DFT results

rev-vdW-DF2 run on α-cristobalite SiO2(101) slab bearing 4.9 single silanols (≡Si-OH) per square nanometer of surface, band of the Hf-O stretch of O bonded to Hf and Mg (mixed with the Mg-O stretch of O bonded to Hf and Mg; one mode per cell) at the reacting site after the step Mg-O-H* + HfCl4 → Mg-O-HfCl3* + HCl (earlier: MgCp2 binds at O-H and loses Cp as CpH, then H2O replaces the grafted group's Cp with OH, releasing CpH), A_cell = 1.6 nm² (remark: not checked against measurements; the product may have lower forms) finished: per-cell infrared absorption intensity for light polarized normal to the surface = 280 km/mol